[ωB97M-V//r2SCAN+rVV10] a-SiO₂ slab with 4.1 surface OH per nm², reaction [C7H5O2]* + Ru(tmm)(CO)3 → [C7H5O2]Ru(tmm)(CO)2* + CO (Ru(tmm)(CO)3 = tricarbonyl(trimethylenemethane)ruthenium) at a full inhibitor layer of benzoic acid (bound by PhCOOH + OH* → C7H5O2* + H2O; 3.4 per nm²), less one molecule per cell,, 1.45 nm² supercell (remark: not checked against measurements; one patch of a glass that a learned potential made; the slab has a lower form): reaction energy (from the separated reactants to the adsorbed products) = 0.33 eV, reaction energy (from the separated reactants to the separated products) = 0.46 eV
[r2SCAN+rVV10] hydroxylated monoclinic ZrO2(-111), with 4.5 bridging OH per nm², carrying the product of Ru(C6H6)(chd) → Ru(C6H6)* + chd, reaction Ru(C6H6)* + H2 → Ru(H2)* + C6H6 (with the co-reactant's H-H bond parted), 1.33 nm² supercell (remark: not checked against measurements): reaction energy (from the separated reactants to the separated products) = 1.43 eV
[optB88-vdW//r2SCAN+rVV10] bare TiN(100) slab, reaction Ru(tmm)(CO)3 → Ru(tmm)(CO)2* + CO* (Ru(tmm)(CO)3 = tricarbonyl(trimethylenemethane)ruthenium) at a full inhibitor layer of 1,2-ethanedithiol (bound by ethanedithiol → C2H5S2* + ½ H2; 3.4 per nm²), less one molecule per cell,, 1.78 nm² supercell (remark: not checked against measurements; other bonds change too; the reference layer relaxed to a lower form): reaction energy (from the separated reactants to the adsorbed products) = 0.14 eV
[optB88-vdW//r2SCAN+rVV10] bare Ru(0001), reaction [C6H5FN]* + Ru(tmm)(CO)3 → [C6H5FN]Ru(tmm)(CO)2* + CO (Ru(tmm)(CO)3 = tricarbonyl(trimethylenemethane)ruthenium) at a full inhibitor layer of FC6H4NH2 (bound by FC6H4NH2 → C6H5NF* + ½ H2; 2.5 per nm²), 1.57 nm² cell (remark: not checked against measurements): reaction energy (from the separated reactants to the adsorbed products) = -1.26 eV, reaction energy (from the separated reactants to the separated products) = 0.54 eV
[optB88-vdW//r2SCAN+rVV10] amorphous RuO₂ film on Ru(0001) bearing 3.8 OH/nm² (model of the native oxide on Ru), reaction AlMe3 → C3H8Al* + H* (by C-H scission; AlMe3 = trimethylaluminium), 1.57 nm² supercell (remark: not checked against measurements; a structure isn't fully relaxed; its electronic state is in doubt; one patch of a glass that a learned potential made; other bonds change too; the reference surface relaxed to a lower form): reaction energy (from the separated reactants to the adsorbed products) = -1.67 eV
[optB88-vdW//r2SCAN+rVV10] Cu(111) (clean surface), reaction HfCl4 → HfCl3* + Cl* at a full inhibitor layer of pinacolborane (bound by HBpin → BC6H12O2* + ½ H2; 2.7 per nm²), less one molecule per cell,, 1.48 nm² supercell (remark: not checked against measurements; the inhibitors move aside, over an unknown barrier): reaction energy (from the separated reactants to the adsorbed products) = -1.54 eV
[optB88-vdW//r2SCAN+rVV10] bare cubic TaN(100), distorted, reaction Hf(NMe2)4 → C8H23HfN4* + H* (by C-H scission, on the surface's metal atoms; Hf(NMe2)4 = tetrakis(dimethylamido)hafnium), 1.54 nm² supercell (remark: not checked against measurements; a structure isn't fully relaxed; its electronic state is in doubt; the ideal slab's distortion is peculiar to this cell): reaction energy (from the separated reactants to the adsorbed products, with the surface annealed) = -4.10 eV
[r2SCAN+rVV10] amorphous HfO2 with 6.7 OH per nm², reaction O-[C8H11O2Si]* + HfCp(NMe2)3 → O-Hf(C5H5)(NMe2)2* + [C8H11O2Si]NMe2* (HfCp(NMe2)3 = (cyclopentadienyl)tris(dimethylamido)hafnium) at a full inhibitor layer of trimethoxy(phenyl)silane (bound by SiPh(OMe)3 + H* → SiC8H11O2* + CH4O; 2.5 per nm²), less one molecule per cell,, 1.19 nm² cell (remark: not checked against measurements; a spectator ligand has slipped on or left its metal; one patch of a glass that a learned potential made; other bonds change too; the reference layer relaxed to a lower form): reaction energy (from the separated reactants to the adsorbed products) = 0.73 eV
[optB88-vdW//r2SCAN+rVV10] W(110) (clean surface), reaction Si(OH)(OtBu)3 → Si(OH)(OtBu)2* + OtBu* (Si(OH)(OtBu)3 = tris(tert-butoxy)(hydroxy)silane) at a full inhibitor layer of (dimethylamino)trimethylsilane (bound by SiMe3(NMe2) → SiC5H14N* + ½ H2; 2.0 per nm²), less one molecule per cell,, 1.48 nm² supercell (remark: not checked against measurements): reaction energy (from the separated reactants to the adsorbed products) = -0.24 eV
[HSE06-D3(BJ)//r2SCAN+rVV10] amorphous MoO₃ with 4.1 × 10¹⁴ OH/cm² (model of Mo native oxide), reaction RuCp2 → Ru(C5H5)* + C5H5* (RuCp2 = bis(cyclopentadienyl)ruthenium), 1.46 nm² supercell (remark: not checked against measurements; its electronic state is in doubt; one patch of a glass that a learned potential made): reaction energy (from the separated reactants to the adsorbed products) = 2.00 eV
[HSE06-D3(BJ)//r2SCAN+rVV10] hydroxylated wurtzite ZnO(0001) (5.6 bridging OH/nm²), reaction [C6H6N]* + Hf(NMe2)4 → NMe2* + [C6H6N]Hf(NMe2)3 (Hf(NMe2)4 = tetrakis(dimethylamido)hafnium) at a full inhibitor layer of aniline (bound by aniline + OH* → C6H6N* + H2O; 4.9 per nm²), less one molecule per cell,, 1.44 nm² supercell (remark: not checked against measurements; a surface atom is drawn up, over an unknown barrier; other bonds change too; the polar slab has an unscreened field): reaction energy (from the separated reactants to the separated products) = 3.22 eV
[optB88-vdW//r2SCAN+rVV10] Co(0001) (clean surface), reaction MoCl5 → MoCl5* (between the inhibitors) at a full inhibitor layer of butanal (bound by butanal → C4H7O* + ½ H2; 6.1 per nm²), less one molecule per cell,, 1.47 nm² supercell (remark: not checked against measurements; the inhibitors move aside, over an unknown barrier; the reference layer relaxed to a lower form): reaction energy (from the separated reactants to the adsorbed products) = -1.22 eV